Calculated properties

Sb on the Si site at the coincidence interface between tetragonal MoSi₂(110) and N-terminated TiN(111), one solute atom per 0.71 nm², matched at 4:9 surface cells, rotated by 0.1°, TiN strained by 0.9% and 0.6% / GGA-PBEsol (remark: not checked against measurements; an idealized interface, with no sites tried inside the TiN) / segregation energy at the most stable site, relative to a substitutional site in bulk MoSi₂ (negative = favorable segregation): -1.72 eV
surface step Al(CH₃)₂Cl* → Al(CH₃)Cl* + CH₃* on NiAl(110), aluminum/nickel-terminated, precovered by 1.2 iPr-dad per nm², 1.64 nm² cell, iPr-dad: 1,4-diisopropyl-1,4-diazabutadiene / harmonic transition-state theory on optB88-vdW//rev-vdW-DF2 (remark: the same calculation in rev-vdW-DF2 missed its lab check on clean surfaces' barriers; may be too fast, as any rise to the separated fragments isn't counted) / decadic logarithm of the forward rate coefficient in s⁻¹ at 200 °C: 6.8 / decadic logarithm of the forward rate coefficient in s⁻¹ at 300 °C: 7.8 / decadic logarithm of the forward rate coefficient in s⁻¹ at 400 °C: 8.5 / log10 of the reactive uptake coefficient at 300 °C, excluding site blocking by the layer: 0.0
amorphous indium zinc oxide with an atomic In:Zn ratio of 1:5, O atom (bonded to 2 In and 2 Zn; 3.34 Å from the defect) at interstitial H (charge +1; as a hydroxyl; nearest metals Zn at 2.2 Å, Zn at 2.4 Å, Zn at 2.5 Å, Zn at 2.6 Å and Zn at 3.0 Å) / r2SCAN meta-GGA (remark: not checked against measurements; a learned potential made the glass; includes a lasting rearrangement of the glass; without the cell's charged background, about 0.2 eV higher per unit of positive charge; with the core hole its sign may differ) / initial-state O 1s binding energy relative to the average for oxygen in the defect-free film: -0.73 eV / initial-state oxygen 1s core-electron binding energy minus that of the same atom without the defect: 0.00 eV
reaction Sc(Me-amd)3* → Sc(CH3NC(CH3)NCH2)(Me-amd)2* + H* on Al/Sc-terminated Al3Sc(111) precovered with 2.0 Me-amd per nm², 2.03 nm² cell, Me-amd: N,N'-dimethylacetamidinate / optB88-vdW//rev-vdW-DF2 (remark: the same calculation in rev-vdW-DF2 missed its lab check on clean surfaces' barriers; the layer rearranges into a higher form than its reference, and a lower one may exist; any barrier to entering the layer is left out) / transition-state energy relative to the gas-phase reactant: -0.15 eV